Calculated properties

formula	space group	case	functional	remark	calculated smallest direct gap [eV]
Sn5Ge3Si2	Cm	+0.5% biaxial strain in the (001) plane	mBJ	doubtful: the gap is so narrow that the bands may be crossed or inverted	0.080
BiCs2F6In	Fm-3m	-	LDA	-	1.417
T2-Al2C2Mg	-	(11-20) plane strained biaxially by -1.6%	WC	-	2.816
O6SiSn2Zr	Amm2	lattice fixed to that of Ge2ZrSiO6	r²SCAN	-	2.305